formula  space group  case  functional  remark  result
Ga₈Al₃  No. 12  neutral vacancy on the Ga sublattice (V_Ga) (site 2 of 4), 44-atom host supercell  r2SCAN  -  electronic density of states near the Fermi level (within about 0.4 eV) 0.358 states/eV per atom
Ir2CuAl4  R-3m  (0001) surface, 13.3 Å film  r2SCAN  -  average nearest-neighbour interatomic distance 2.491 Å; vertical distance between the film's topmost and bottommost nuclei 11.57 Å; shortest interatomic distance 2.473 Å
(100) Nb₂TiMoC₄ surface  No. 119  11.0 Å slab  r2SCAN  -  work function 3.7 eV
Nb₆WPt  No. 139  -  r2SCAN  -  volume per atom 17 Å³ per atom
ordered Mg₂.₅Zn₀.₅N₂  No. 59  P-for-N substitution (P_N) (6-fold site), on 1 of 16 sublattice sites  LDA  -  computed largest eigenvalue gap in the neighborhood of the Fermi level 0.708 eV; computed energy gap between occupied and unoccupied states 0.708 eV
(101) Ca₃W₂N₆ surface  No. 139  7.6 Å slab  r2SCAN+SOC  -  EA 3.2 eV
Pd3NiSb8  R-3  (0001) surface, 3.7 Å film  LDA  doubtful: it includes the strain energy of another functional's geometry  surface energy 0.7 J/m²
ZnBi₂F₁₂  -  O-for-F substitution (O_F) (site 2 of 6) in a sheet, 2.78% O doping  r2SCAN  -  EA 8.2 eV
NbPd5Al  P4/mmm  Zn substituting for Pd (11-fold site), 1 in 20  OFR2  doubtful: it includes the strain energy of another functional's geometry  substitutional energy 1.7 eV
Ti3ZnN  Pm-3m  neutral Ti-on-Zn antisite, 35-atom cell  r2SCAN  -  average outward relaxation of the first-neighbor shell around the defect -0.010 Å; maximum change in position of a host atom 0.026 Å
Pt₂AgZn₂  -  (100) thin film, about 7 Å thick, orientation given in the ordered crystal's axes, with rhodium in place of the outermost platinum  HSE06  -  work function 4.2 eV
Ag2CuAl  P4mm  (110) surface, 6.4 Å film  r2SCAN  -  work function 4.4 eV